DFT results

Calculations on a Zn atom (neighbours O at 1.83 and 1.87 Å; nearest metal Ga at 2.62 Å; 2.04 Å from the defect) at an O vacancy holding one H (charge 0; as H on metal; the missing O was bonded to 2 Ga and 2 Zn; nearest metals Zn at 2.0 Å, Zn at 2.1 Å, Ga at 2.1 Å, Ga at 2.3 Å and Zn at 3.1 Å) in amorphous indium gallium zinc oxide with an atomic ratio of In:Ga:Zn = 1:3:6 with LAK on r2SCAN geometries (remark: not checked against measurements; a learned potential made the glass; the isotropic part lacks core polarization; this form is never the stable one in HSE06) yield an A_iso(⁶⁷Zn) of 165 MHz, a zinc-67 principal hyperfine parameter A of smallest magnitude of 148 MHz, an intermediate-magnitude principal component of the zinc-67 hyperfine interaction of 158 MHz and a principal ⁶⁷Zn hyperfine coupling constant of largest magnitude of 188 MHz.